Crystal & Symmetry & Method & Lattice parameter a [Å] & Lattice constant b [Å] & Lattice constant c [Å] & Crystal density [g/cm3] & ⟨d$_{NN}$⟩ [Å] & Average distance from Cd to its 8 nearest neighbors [Å] \\
\hline
Ir4Cd3Si & Fmmm & DFT (r2SCAN) & 6.184 & 6.187 & 13.02 & 15.13 & 2.678 & 2.761 \\